1. RhV4S8 (space group P-1): r2SCAN ρλ along the worst axis 461 ×10⁻¹⁶ Ω m²
2. Au2Hf3PtZn3 (space group #189): r2SCAN ρλ along the worst axis 52.9 ×10⁻¹⁶ Ω m²